DFT results

| Crystal | Symmetry | Method | Bulk modulus B [GPa] |
|---|---|---|---|
| VBO4 | No. 82 | r2SCAN | 20 |
| Ti3InN | No. 221 | PBEsol | 169 |
| Li3Mg4Ga | No. 166 | r²SCAN+rVV10 | 35 |
| As | No. 166 | r2SCAN | 20 |
| CsNaAg2Te2 | No. 12 | r²SCAN+rVV10 | 23 |
| Li4Mn3Fe3Sb2O16 | No. 1 | r²SCAN+U | 145 |
| Pa5Zn | No. 12 | r2SCAN | 101 |
| BeCdSn2P4 | No. 82 | r²SCAN+rVV10 | 74 |
| Sc3CoSi2 | No. 62 | r2SCAN | 87 |
| CaLaCoNbO6 | Pc | r2SCAN | 159 |
| PtSe | P42/mmc | r2SCAN | 118 |
| Er2Mg2Rh | I4/mmm | r2SCAN | 57 |